## BaFeO₂ (space group P4₂/mmc, no. 131)
r2SCAN+U results
E(lowest non-FM order) − E(FM): -121 meV per magnetic atom

## Fe5(BO3)4 (space group P-1)
r2SCAN+U results
E(lowest non-FM order) − E(FM): -44 meV per magnetic atom

## VWO₅ (space group P1̄, no. 2)
r2SCAN+U results
remark: the magnetic order is undecided
E(lowest non-FM order) − E(FM): 0.0 meV per magnetic atom

## Co₃Pt (space group P2₁/m, no. 11)
r²SCAN results
E(lowest non-FM order) − E(FM): 33 meV per magnetic atom

## MgMn2Rh4Hg2H (space group I4/mmm)
r²SCAN results
remark: the magnetic order is undecided
E(lowest non-FM order) − E(FM): -4 meV per magnetic atom

## FeCo₄Al₃ (space group Im3̄m, no. 229)
r²SCAN results
E(lowest non-FM order) − E(FM): 52 meV per magnetic atom

## Fe₇Pd₃ (space group C2/m, no. 12)
r²SCAN results
E(lowest non-FM order) − E(FM): 31 meV per magnetic atom

## LiCa3CoO6 (space group R-3c)
r²SCAN results
E(lowest non-FM order) − E(FM): 4 meV per magnetic atom

## EuRhAsF (space group P4/nmm, no. 129)
r²SCAN results
E(lowest non-FM order) − E(FM): -13 meV per magnetic atom

## Na₂BiCu₄O₈ (space group Ibam, no. 72)
r²SCAN results
E(lowest non-FM order) − E(FM): -5 meV per magnetic atom

## GdTiNbO₆ (space group Pna2₁, no. 33)
r²SCAN results
E(lowest non-FM order) − E(FM): -1 meV per magnetic atom

## GdPaO₄ (space group R3̄m, no. 166)
r²SCAN results
E(lowest non-FM order) − E(FM): -1 meV per magnetic atom

## Ta2W2Co2PbSn (space group Cmcm)
r²SCAN results
E(lowest non-FM order) − E(FM): -4 meV per magnetic atom

## GdMg₁₁FeSi₁₁O₃₆ (space group Pm, no. 6)
r²SCAN results
remark: the magnetic order is undecided
E(lowest non-FM order) − E(FM): 0.0 meV per magnetic atom

## Cu₂ReCl₆ (space group Pnn2, no. 34)
r2SCAN+rVV10 results
E(lowest non-FM order) − E(FM): -24 meV per magnetic atom

## MnIrTe (space group F4̄3m, no. 216)
r²SCAN results
E(lowest non-FM order) − E(FM): 19 meV per magnetic atom

## Al₃VO₆ (space group P1̄, no. 2)
r2SCAN+U results
E(lowest non-FM order) − E(FM): -18 meV per magnetic atom

## Cs₃Rb₂Ti₈O₁₈ (space group Pm, no. 6)
r²SCAN results
remark: the magnetic order is undecided
E(lowest non-FM order) − E(FM): -0.4 meV per magnetic atom

## HfFeSi (space group P-62m)
r²SCAN results
E(lowest non-FM order) − E(FM): -118 meV per magnetic atom

## Sr₁₅Co₂Sc₂Ti₆O₃₅ (space group P1̄, no. 2)
r²SCAN results
E(lowest non-FM order) − E(FM): -3 meV per magnetic atom

## MnB3 (space group C2/m)
r²SCAN results
E(lowest non-FM order) − E(FM): -111 meV per magnetic atom

## CuCoO2 (space group C2/m)
r2SCAN+U results
E(lowest non-FM order) − E(FM): -87 meV per magnetic atom

## ScHf₂Ge₄VSe₁₂ (space group C2, no. 5)
r2SCAN+rVV10 results
E(lowest non-FM order) − E(FM): -44 meV per magnetic atom

## WMnIr₂ (space group P4/mmm, no. 123)
r²SCAN results
E(lowest non-FM order) − E(FM): -214 meV per magnetic atom